First-principles data

F-decorated V_N near the interface between Al2O3 and Al0.25Ga0.75N(0001), d = 4.0 Å into Al0.25Ga0.75N, interface 1: Ga-polar Al0.25Ga0.75N(0001)/Al2O3 by HSE06 hybrid DFT (remark: one site in one model; not checked against measurements) → F binding energy (positive if bound) relative to interstitial F 5.1 Å into Al0.25Ga0.75N, Fermi level at the Al0.25Ga0.75N VBM 7.50 eV, binding energy of F (positive for bound) referenced to the F interstitial 5.1 Å deep in Al0.25Ga0.75N, E_F at midgap of Al0.25Ga0.75N 5.00 eV, binding energy (positive if bound) relative to interstitial F 5.1 Å into the Al0.25Ga0.75N, Fermi level at the CBM of Al0.25Ga0.75N 3.18 eV